PtNiGeSi (P21/m) / GGA-PBEsol / electronic density of states near the Fermi level (within about 0.2 eV) 0.372 states/eV per atom
titanium nitride TiN / rev-vdW-DF2 / electronic density of states near the Fermi level (within about 0.2 eV) 0.412 states/eV per atom / average v$_F$ 7.159 10⁵ m/s
tetragonal GePd$_2$Si (P4/mmm), (110)-oriented surface, 8.6 Å thick layer / GGA-PBE (remark: doubtful) / electronic density of states near the Fermi level (within about 0.2 eV) 0.397 states/eV per atom
orthorhombic GeNi, (001)-oriented surface, 8.6 Å thick layer / GGA-PBE / electronic density of states near the Fermi level (within about 0.2 eV) 0.482 states/eV per atom
AuCu3-type In$_3$Y / GGA-PBEsol (remark: doubtful) / electronic density of states near the Fermi level (within about 0.2 eV) 0.470 states/eV per atom / average v$_F$ 6.400 10⁵ m/s
monoclinic Ge$_2$Si$_2$TiV (C2), (100)-oriented surface, 8.3 Å thick layer / revPBE / electronic density of states near the Fermi level (within about 0.2 eV) 0.635 states/eV per atom
fluorite-type H$_2$Sc, (110)-oriented surface, 8.4 Å thick layer / r²SCAN / electronic density of states near the Fermi level (within about 0.2 eV) 0.256 states/eV per atom
monoclinic S$_2$Se$_2$SnZr (P2/m) / GGA-PBEsol (remark: doubtful) / electronic density of states near the Fermi level (within about 0.2 eV) 0.179 states/eV per atom
trigonal As$_2$GaIn$_2$Sb (P3m1) / GGA-PBE / electronic density of states near the Fermi level (within about 0.2 eV) 0.075 states/eV per atom
tetragonal intermetallic CaMnSn (P4/nmm), (100)-oriented surface, 6.7 Å thick layer / GGA-PBEsol (remark: not the ground state) / electronic density of states near the Fermi level (within about 0.2 eV) 0.802 states/eV per atom / spin polarization near E$_F$ -16.89 % / largest local spin magnetic moment μ$_{spin}$ 3.390 Bohr magnetons
orthorhombic intermetallic AgCuAl$_2$ (Pmmm), (110)-oriented surface, 10.2 Å thick layer / LDA / electronic density of states near the Fermi level (within about 0.2 eV) 0.363 states/eV per atom
Co2GaAl, (110) film, about 8 Å thick / GGA-PBEsol / electronic density of states near the Fermi level (within about 0.2 eV) 0.748 states/eV per atom
β-AgMgSb, (100)-oriented surface, 8.9 Å thick layer / PBE+D3 / electronic density of states near the Fermi level (within about 0.2 eV) 0.172 states/eV per atom
GeSiC (P3m1), (11-20) surface, 4.9 Å film / GGA-PBEsol / electronic density of states near the Fermi level (within about 0.2 eV) 0.455 states/eV per atom
rhombohedral vanadium molybdenum carbide VMoC$_2$ (R$\bar{3}$m), (10$\bar{1}$0)-oriented surface, 5.2 Å thick layer / vdW-DF-cx / electronic density of states near the Fermi level (within about 0.2 eV) 0.606 states/eV per atom
monoclinic intermetallic Zr$_2$NiZnAl$_2$ (C2/m), (010)-oriented surface, 3.8 Å thick layer / vdW-DF-C09 / electronic density of states near the Fermi level (within about 0.2 eV) 0.981 states/eV per atom
tetragonal strontium nickel arsenide SrNi$_2$As$_2$ (I4/mmm), (101)-oriented surface, 11.6 Å thick layer / rVV10 / electronic density of states near the Fermi level (within about 0.2 eV) 0.666 states/eV per atom
PtPdGeSi (Pmn21), (100) surface, 7.2 Å film / r²SCAN / electronic density of states near the Fermi level (within about 0.2 eV) 0.372 states/eV per atom
cubic NZr, (110)-oriented surface, 4.9 Å thick layer / GGA-PBE / electronic density of states near the Fermi level (within about 0.2 eV) 0.625 states/eV per atom
3R-NbS2 (R3m) / LDA (VWN) / electronic density of states near the Fermi level (within about 0.2 eV) 0.859 states/eV per atom / average v$_F$ 2.548 10⁵ m/s
intermetallic NiCu, (11$\bar{2}$0) slab, around 7 Å thick, {110} surface in the parent cubic setting / GGA-PBEsol / electronic density of states near the Fermi level (within about 0.2 eV) 1.049 states/eV per atom / spin polarization near E$_F$ -58.33 % / largest local spin magnetic moment μ$_{spin}$ 0.523 Bohr magnetons
monoclinic intermetallic LiAg$_2$ (P2/m), (001)-oriented surface, 20.7 Å thick layer / GGA-PBEsol / electronic density of states near the Fermi level (within about 0.2 eV) 0.290 states/eV per atom
D03-ordered AlFe$_3$, (110)-oriented surface, 6.1 Å thick layer / LDA / electronic density of states near the Fermi level (within about 0.2 eV) 1.105 states/eV per atom / spin polarization near E$_F$ -47.79 % / largest local spin magnetic moment μ$_{spin}$ 2.347 Bohr magnetons
Ni3Fe, (111) film, about 8 Å thick / AM05 / electronic density of states near the Fermi level (within about 0.2 eV) 0.844 states/eV per atom / largest local spin magnetic moment μ$_{spin}$ 2.944 Bohr magnetons
InGaBi2, (001) film, about 15 Å thick, with As for the outermost Bi / LDA / electronic density of states near the Fermi level (within about 0.2 eV) 0.382 states/eV per atom
MnFeO2 (I41/amd) / LDA (VWN) / electronic density of states near the Fermi level (within about 0.2 eV) 0.790 states/eV per atom / spin polarization near E$_F$ -39.15 % / largest local spin magnetic moment μ$_{spin}$ 4.051 Bohr magnetons
trigonal HgMnSeTe (P3m1) / GGA-PBEsol (remark: not the ground state) / electronic density of states near the Fermi level (within about 0.2 eV) 0.197 states/eV per atom / average v$_F$ 2.439 10⁵ m/s / spin polarization near E$_F$ -29.92 % / largest local spin magnetic moment μ$_{spin}$ 4.106 Bohr magnetons
MoCrSi2 (P21), (001) surface, 4.7 Å film / r²SCAN (remark: doubtful: the average over energy may be far from the value at the Fermi level itself, and can even change the other way) / electronic density of states near the Fermi level (within about 0.2 eV) 0.791 states/eV per atom
rhombohedral intermetallic Au$_4$Cu (R$\bar{3}$m) / GGA-PBE / electronic density of states near the Fermi level (within about 0.2 eV) 0.293 states/eV per atom
B20 NiSi (P213) / GGA-PBE / electronic density of states near the Fermi level (within about 0.2 eV) 0.335 states/eV per atom
zirconium silicide Zr$_3$Si$_2$, (100) slab, t ≈ 11 Å, outermost Si atoms replaced with C / WC / electronic density of states near the Fermi level (within about 0.2 eV) 0.741 states/eV per atom
monoclinic hafnium vanadium selenide HfVSe$_4$ (P2/m), nanosheet, 2 layers thick / PBE+D3(BJ) / electronic density of states near the Fermi level (within about 0.2 eV) 0.442 states/eV per atom / spin polarization near E$_F$ 76.09 % / largest local spin magnetic moment μ$_{spin}$ 1.187 Bohr magnetons